formula; case; theory; remark; result
Ta(CH2)(CH3)(ads) → Ta(CH3)(ads) + CH2(ads) on ε-TaN(10-11) (N termination); -; r2SCAN+rVV10//rev-vdW-DF2; this method puts whole depositions too far uphill; reaction energy with each species adsorbed separately 0.20 eV
(0001)-oriented beta-Si3N4 with surface concentrations of 6.0 NH2/nm2 and 6.0 NH/nm2; "reaction N-H* + N-Ta(NMe2)4* → (N)2Ta(NMe2)3* + HNMe2 (later ligand exchange; following N-H* + Ta(NMe2)5 → N-Ta(NMe2)4* + HNMe2; the grafted Ta is bonded to one NH of the surface), 1.50 nm² cell"; RPBE//r2SCAN+rVV10; "not checked against measurements; may be largely strain"; "energy of the separated products relative to the initial state 0.01 eV; energy change to the adsorbed products, before desorption 0.51 eV; gaseous product desorption energy -0.50 eV"
NiI2* → NiI* + I* on the Ni/Si-terminated NiSi(010) surface (lattice parameters b < a < c); -; optB88-vdW//rev-vdW-DF2; this method puts whole depositions too far uphill; reaction energy with each species adsorbed separately -0.13 eV
reaction SiH3Cl* → SiH3* + Cl* on Si-terminated IrSi(011) (axes b < a < c) precovered with 8.9 Cl per nm²; 1.57 nm² cell; r2SCAN+rVV10//rev-vdW-DF2; not checked against measurements; reaction energy with each species adsorbed separately -0.72 eV
reaction Al(iPr-amd)(CH3)2* → Al(iPr-amd)(CH3)* + CH3* on Al-terminated NiAl(100); iPr-amd: N,N'-diisopropylacetamidinate; optB88-vdW//rev-vdW-DF2; this method puts whole depositions too far uphill; reaction energy with each species adsorbed separately -0.89 eV
CH3OH* → CH2OH* + H* on Al/Cu-terminated η2-CuAl(001) (axes b < c < a); -; r2SCAN+rVV10//rev-vdW-DF2; not checked against measurements; reaction energy with each species adsorbed separately 0.03 eV
surface step cyclo[CH(SiH3)CHCHCHCH]* → (Cp)* + SiH3* on the Si-terminated ZrSi2(021) surface (axes c < a < b); -; optB88-vdW//rev-vdW-DF2; not checked against measurements; reaction energy with each species adsorbed separately -0.73 eV
the reaction Mo(C6H6)2* → Mo(cyclo[CCHCHCHCHCH])(C6H6)* + H* on Mo/Si-terminated tetragonal MoSi2(110); -; RPBE//rev-vdW-DF2; this method puts whole depositions too far uphill; reaction energy with each species adsorbed separately -1.15 eV
AlH2I* → AlH2* + I*, Al/Cu-terminated θ-CuAl2(101); -; optB88-vdW//rev-vdW-DF2; this method puts whole depositions too far uphill; reaction energy with each species adsorbed separately -0.10 eV
a-SiOC (9 at.% C, H-free, Si42C10O64 supercell); reaction Si-O + HBr → Si-Br + H-O of one molecule with one Si-O bond, at one 1.67 Å bond picked as typical, with the attacked Si bonded to 3 O and 1 C, and the leaving O to 2 Si at an angle of 131° to the bond; r2SCAN on r2SCAN+rVV10 geometries; "the same calculation in r2SCAN+rVV10 missed its lab check on reaction energies; the glass is a bond-switching model"; energy of reaction from the separated gas molecule and glass, negative when energetically favored 1.39 eV
reaction HI* + O* → OH* + I* on Sc/Si-terminated ScSi(010) (axes c < a < b); -; optB88-vdW//rev-vdW-DF2; not checked against measurements; reaction energy with each species adsorbed separately -2.27 eV
HCOOH* → COOH* + H* step on an Ru(0001) slab with 1.3 chd per nm² already adsorbed; 1.59 nm² cell, chd: 1,3-cyclohexadiene; optB88-vdW//rev-vdW-DF2; "not checked against measurements; the search may have missed a lower arrangement of the layer"; reaction energy with each species adsorbed separately -0.71 eV
otherwise clean InN(10-10) surface; "reaction SiH3* + H* → SiH2* + H2(g) (elimination from an adsorbed fragment; the group's H leaves with the other site's H) at two bonded surface atoms (In-H and N-SiH3), 1.61 nm² cell"; r2SCAN+rVV10; not checked against measurements; "overall reaction energy, products separated 2.17 eV; energy of reaction to the adsorbed products (desorption not included) 1.97 eV; product desorption energy 0.20 eV"
HfSi(210) surface reaction SiH3F* → SiH2F* + H* (Si-terminated slab, cell edges b < c < a); -; rev-vdW-DF2; not checked against measurements; reaction energy with each species adsorbed separately 0.16 eV
SiFI3* → SiFI2* + I* on Co/Si-terminated CoSi2(110); -; rev-vdW-DF2; not checked against measurements; reaction energy with each species adsorbed separately -1.51 eV
reaction CH3OH* → CH3* + OH* on Ir(111) precovered with 1.9 hfac per nm²; 1.61 nm² cell, hfac: hexafluoroacetylacetonate; RPBE//rev-vdW-DF2; "not checked against measurements; the layer rearranges into a higher form than its reference, and a lower one may exist"; reaction energy with each species adsorbed separately 0.44 eV
SiH3CH3(ads) → SiH2CH3(ads) + H(ads) on Mo3Si(110) (Si termination, I precoverage 5.9 nm⁻²); 1.35 nm² cell; optB88-vdW//rev-vdW-DF2; not checked against measurements; reaction energy with each species adsorbed separately 0.50 eV
amorphous GeSe2; reaction Ge-Se + H2O → Ge-OH + H-Se of one molecule with one Ge-Se bond, at one 2.4 Å bond picked for a low product, with the attacked Ge bonded to 4 Se, and the leaving Se to 1 Se and 1 Ge at an angle of 108° to the bond; rev-vdW-DF2 on r2SCAN+rVV10 geometries; "the same calculation in r2SCAN+rVV10 missed its lab check on reaction energies; a learned potential made the glass"; energy of reaction from the separated gas molecule and glass, negative when energetically favored -0.16 eV
clean ZrN(100) surface; "etch step *Zr + *NH2 + HBr(g) → *Zr-Br + NH3(g) (HBr turning NH2 into NH3; once the site has reacted with 2 HBr), 1.36 nm² cell"; r2SCAN+rVV10; "not checked against measurements; other bonds change too"; overall reaction energy, separated reactants to separated products -1.47 eV
amorphous SiO_x network with stoichiometry x = 1.5 (represented by Si44O66); reaction Si-O + HCl → Si-Cl + H-O of one molecule with one Si-O bond, at one 1.63 Å bond picked as typical, with the attacked Si bonded to 3 O and 1 Si, and the leaving O to 2 Si at an angle of 146° to the bond; r2SCAN on r2SCAN+rVV10 geometries; "the same calculation in r2SCAN+rVV10 missed its lab check on reaction energies; the glass is a bond-switching model; the attacked bond doesn't fully break"; energy of reaction from the separated gas molecule and glass, negative when energetically favored 1.39 eV
otherwise H-covered 3C-SiC(001)-2×1; "reaction N2(g) → N2* (addition to dangling bonds; one N atom bonds to each site) at the two atoms of one dimer (bare Si and bare Si), 1.52 nm² cell"; HSE06-D3(BJ)//r2SCAN+rVV10; not checked against measurements; energy change on going from the separated reactants to the product 0.36 eV
vitreous La2Hf2O7; reaction Hf-O + H2O → Hf-OH + H-O of one molecule with one Hf-O bond, at one 2.27 Å bond picked as typical, with the attacked Hf bonded to 6 O, and the leaving O to 2 Hf and 2 La at angles of 90°, 97° and 171° to the bond; PBE0-D3(BJ) on r2SCAN+rVV10 geometries; "the same calculation in r2SCAN+rVV10 missed its lab check on reaction energies; a learned potential made the glass; other bonds change too; the search is unsure in glasses with a metal; the molecule falls apart with no barrier; the energy may include a settling of the glass"; energy of reaction from the separated gas molecule and glass, negative when energetically favored -0.64 eV
elementary step Al(C2H5)3* + RuF5* → Al(C2H5)3F* + RuF4* on Al/Ru-terminated RuAl(110); -; rev-vdW-DF2; "this method puts whole depositions too far uphill; a bond is so stretched that an adsorbate may be little more than its pieces"; reaction energy with each species adsorbed separately -1.28 eV
the reaction Pt(CH3)2(CO)2* → Pt(CH3)(CO)2* + CH3* on Pt(111); -; rev-vdW-DF2; "this method puts whole depositions too far uphill; a ligand is bound by another atom than usual"; reaction energy with each species adsorbed separately -0.27 eV